Computed values

Task: estimate the HSE06 result for B6Cd4O13 in I-43m, #217.
Answer: formation energy -2.1 eV/atom

Q: What does r2SCAN give for CuPt2Si in Pnma, #62?
A: The formation energy is -0.5 eV/atom.

Q: What does DD-RSH-CAM with spin-orbit coupling give for CaHf2O6Sr in Pmc2_1, #26?
A: The theoretical band gap is 7.4 eV.

Q: What does r2SCAN+U give for FeGe2LaO7 in P3_221, #154?
A: The volume is 14 Å³/atom.

Q: What does r2SCAN give for Cu3Mn2O4S3Sr3 in P2, #3?
A: The formation energy is -1.8 eV/atom.

Task: estimate the r2SCAN+rVV10 result for KNbO2 in P63/mmc.
Answer: formation energy -2.4 eV/atom

Q: What does HSE06 give for strontium acetylide in C2/m, #12?
A: The theoretical band gap is 3.7 eV.

Q: What does a hydrogen-like model (on r2SCAN's band mass) give for a Mg atom occupying a Ga lattice site in AgGa2LiO4 in P-3m1, #164 (remark: a hydrogen-like estimate)?
A: The defect's acceptor level, above the valence-band top is 0.07 eV and the defect's deepest level, from the nearer band edge is 0.07 eV.

Task: estimate the r2SCAN result for ordered BeSe0.25S0.75 in Pmn2_1, #31.
Answer: magnetic moment 0.0 μB/atom

Task: estimate the r2SCAN result for MgAl2O4 spinel in Fd-3m.
Answer: hole self-trapping energy 0.67 eV and depth of the self-trapped hole's level 2.09 eV

Task: estimate the r2SCAN result for Al2BaO6Zr in C2/c, #15.
Answer: magnetic moment 0.0 μB/atom

Task: estimate the HSE06 result for GaInTe3 in Cc, #9.
Answer: magnetic moment 0.0 μB/atom

Task: estimate the LDA result for Al2Zn3Zr in P4/mmm, #123.
Answer: formation energy -0.3 eV/atom

Q: What does r2SCAN+rVV10 give for CsCuS3Sn in P222_1, #17?
A: The volume is 25 Å³/atom.

Task: estimate the r2SCAN+rVV10 result for brucite (MDH).
Answer: exfoliation energy 35.2 meV/Å² and exfoliation energy without the dispersion term 21.5 meV/Å²

Task: estimate the r2SCAN+rVV10 result for AsBa4KO2RbSb in Pmma, #51.
Answer: volume 30 Å³/atom

Task: estimate the r2SCAN+rVV10 result for K5OTl3 in Immm, #71.
Answer: formation energy -0.5 eV/atom

Q: What does r2SCAN+D4 give for Li4C24O15N4H24Te in P1?
A: The shear modulus is 9 GPa and the Young's modulus is 25 GPa.

Q: What does r2SCAN give for AcNO2Zr in Pc, #7?
A: The electronic permittivity by r2SCAN is 5.79.

Task: estimate the r2SCAN result for interstitial He in 2H-YCuO2 in P63/mmc (remark: in a cell of 24 atoms).
Answer: binding energy of one added He atom -0.78 eV and volume that one added He atom takes up 1.4 Å³

Task: estimate the r2SCAN result for Cl15Li31MnO8Se in P4mm, #99.
Answer: formation energy -2.0 eV/atom

Q: What does r2SCAN give for the (210) surface of Co2HfGe in Fm-3m?
A: The surface energy is 2.3 J/m2.

Q: What does r2SCAN give for the (010) facet of AlO3Ta in Cm, #8?
A: The ionization potential is 4.3 eV.

Task: estimate the r2SCAN+U result for BiFe(BO3)2 in R-3.
Answer: largest atomic moment 4.07 μB, magnetisation 0.00 T and lead of parallel spins over the best other order -9 meV per magnetic atom